[hybrid DFT (HSE06)] diamond (C), beryllium substitutional (Be_C), charge state -2 (remark: from a small supercell, whose images affect the defect strongly): on-site IFC of Be (isotropic) = 33.3 eV/Å²
[DFT (PBEsol)] bixbyite In₂O₃ (Ia3̄, cubic), beryllium-for-indium substitution (Be_In), host In site symmetry: C2, defect charge: -1, relaxed Be position: off-site: on-site force constant of Be along the softest direction = 6.4 eV/Å², intermediate principal value of the onsite force-constant tensor Φii of the beryllium atom = 13.0 eV/Å², on-site spring constant k_max of beryllium in the direction of greatest stiffness = 14.8 eV/Å²
[DFT (r2SCAN)] Mg1 O1 (Fm3̄m, cubic), beryllium-for-magnesium substitution (Be_Mg), neutral charge state, relaxed off-site Be configuration: on-site force constant of Be along the softest direction = 7.6 eV/Å², intermediate principal value of the onsite force-constant tensor Φii of the beryllium atom = 11.7 eV/Å², on-site spring constant k_max of beryllium in the direction of greatest stiffness = 11.7 eV/Å²
[DFT (PBEsol)] zinc-blende GaAs, beryllium-for-gallium substitution (Be_Ga), charge state -1: on-site IFC of Be (isotropic) = 7.1 eV/Å²